Computed values

Compound & Case & Method & Remark & Integrated IR absorption intensity per cell, summed over both in-plane polarisations [km/mol] \\
\hline
otherwise H-covered Si(110) & band of the antisymmetric Si-Cl stretch of Cl bonded to Si (one mode per cell) at the reacting site after the step SiHCl3(g) → SiHCl2* + Cl* (at two bonded surface atoms (bare Si and bare Si)), 1.3 nm² cell & PBEsol & not checked against measurements; the product may have lower forms; rough, from few k-points & 130 \\